G₀W₀@r2SCAN gives Hf3Te (space group No. 221) a G0W0 electron lifetime at 2 eV of 5.7 fs, an electron IMFP at 2 eV (G0W0) of 3.0 nm, an electron IMFP at 5 eV (G0W0) of 0.6 nm, an inelastic lifetime τ of 2 eV holes in the G0W0 approximation of 2.9 fs and a hot-hole inelastic mean free path λh at 2 eV from one-shot GW of 1.4 nm.

G₀W₀@r2SCAN gives NbWNi6 (space group No. 123) a G0W0 electron lifetime at 2 eV of 5.8 fs, an electron IMFP at 2 eV (G0W0) of 1.6 nm, an electron IMFP at 5 eV (G0W0) of 1.1 nm, an inelastic lifetime τ of 2 eV holes in the G0W0 approximation of 5.6 fs and a hot-hole inelastic mean free path λh at 2 eV from one-shot GW of 1.0 nm.

G₀W₀@r2SCAN gives Y2Rh3In (space group No. 166) a G0W0 electron lifetime at 2 eV of 6.6 fs, an electron IMFP at 2 eV (G0W0) of 1.59 nm, an electron IMFP at 5 eV (G0W0) of 0.6 nm, an inelastic lifetime τ of 2 eV holes in the G0W0 approximation of 4.6 fs and a hot-hole inelastic mean free path λh at 2 eV from one-shot GW of 1.2 nm.

G₀W₀@r2SCAN gives Li6Hg3Tl (space group No. 11) a G0W0 electron lifetime at 2 eV of 5.7 fs, an electron IMFP at 2 eV (G0W0) of 4.8 nm, an electron IMFP at 5 eV (G0W0) of 1.0 nm, an inelastic lifetime τ of 2 eV holes in the G0W0 approximation of 3.4 fs and a hot-hole inelastic mean free path λh at 2 eV from one-shot GW of 1.6 nm.